DFT results

We ran r²SCAN with HSE06 band edges on a substitutional Rh impurity at the Zn site (RhZn) in IGZO in R3m (remark: a further charge may be stable) and found that its most positive stable charge is 3 e and its lowest thermodynamically stable charge state is 0.00 e.